Simulation summary

PBE+D3(BJ) run on NaLiH4N2 (space group Fdd2) finished: harmonic average of the effective mass of holes over crystal directions = 1.257 m_e
PBEsol+D3(BJ) run on 2H-SnS2 (space group P-3m1), Ga substituting for Sn, 1 in 9 (remark: doubtful) finished: computed widest DOS gap near the Fermi level EF = 0.930 eV [experiment: undoped SnS2 (P-3m1): band gap = 2.28 eV (single crystal, 300 K, indirect, XPS and IPES)]
r²SCAN+D3(BJ) run on orthorhombic antimony trisulfide (Sb₂S₃) (space group No. 62), 2D form, 1 layer finished: electron affinity = 4.14 eV
DFT (LDA) run on (010) orthorhombic Mo₃W surface (space group No. 71), 4.4 Å film (remark: doubtful: it includes the strain energy of another functional's geometry) finished: specific surface energy = 3.18 J m⁻²